Q: What does DFT-r2SCAN give for ReBe2 [P63/mmc]?
A: The cell volume per atom is 9.7 Å3/atom.

Task: estimate the r2SCAN+rVV10 result for InSnSb [P3m1].
Answer: unscreened free-carrier plasma energy ħω_p 6.30 eV, lowest principal unscreened plasma frequency 6.17 eV, energy of the lowest plasmon mode 13.56 eV, LSPR quality factor −ε′/ε″ (λ = 633 nm) 1.1, fraction of incident sunlight absorbed by an opaque specimen 21 % and visible light transmission (VLT) through a 10 nm film 13 %

Q: What does DFT-r2SCAN give for Sc3Cu2Ga [P-3m1]?
A: The C11 is 162 GPa, the C12 is 66.1 GPa, the C13 is 50.7 GPa, the C33 is 176 GPa, the C44 is 40.8 GPa and the C14 is -18.3 GPa.

Task: estimate the r2SCAN+rVV10 result for Bi₃InTe₆ [Cmc2₁].
Answer: density ρ 7.12 g cm⁻³

Task: estimate the DFT-r2SCAN result for CaPt2Si4 [Pnma].
Answer: real dielectric function ε_1(633 nm) 12 and imaginary relative permittivity (2nk) at 633 nm 20

Task: estimate the DFT-r2SCAN result for ScHf₄Al [C2/m].
Answer: 450 nm reflectance 53 %, 550 nm reflectance 56 %, 633 nm reflectance 58 % and 650 nm reflectance 58 %

Task: estimate the r2SCAN+rVV10 result for C₃H₉Cl₂PPt [P2₁/c].
Answer: centre of gravity of the occupied H 1s states with respect to the top of the valence band -4.96 eV, Cl 3p orbital occupancy per atom 5.4 and centre of gravity of the occupied Cl 3p states with respect to the top of the valence band -2.72 eV

Q: What does DFT-r2SCAN give for Y₃Ni₂RhIn₃ [P-62m]?
A: The absorption cross section per particle volume (C_abs/V) for a small sphere immersed in water, 400 to 700 nm is 17 μm²/μm³ and the absorption cross section per particle volume (C_abs/V) for a small sphere immersed in water, 700 to 1350 nm is 7.2 μm²/μm³.

Task: estimate the r2SCAN+rVV10 result for HgScF5 [Immm].
Answer: CBM effective mass 0.71 m_e

Task: estimate the DFT-r2SCAN result for Sr₃Au₄Al₄ [Immm].
Answer: CIELAB lightness L* 76, a* coordinate in CIELAB color space 4, CIE 1976 b* coordinate 5 and CIE 1976 a,b chroma 6

Task: estimate the DFT-r2SCAN result for MgRh₃In₂ [P4/mmm].
Answer: Mg-site V_zz 0.25 ×10²¹ V/m², η of the EFG at Mg 0.00, absolute value of eQV_zz/h at the magnesium nucleus 1.19 MHz, highest zero-field quadrupole resonance frequency of the Mg nuclei 0.356 MHz, In-site V_zz -1.21 ×10²¹ V/m² and η of the EFG at In 0.00

Task: estimate the r2SCAN+rVV10 shifted to the HSE06 gap result for Tl3In3SnBr8 [R-3m].
Answer: calculated optical absorption onset relative to E_g 0.18 eV, optical absorption edge at 10 μm⁻¹ (direct transitions only) 3.29 eV, 589 nm absorption coefficient due to k-conserving transitions 0.00 per μm and ideal solar cell efficiency for a 0.5 μm thick absorber with direct absorption only 14.6 %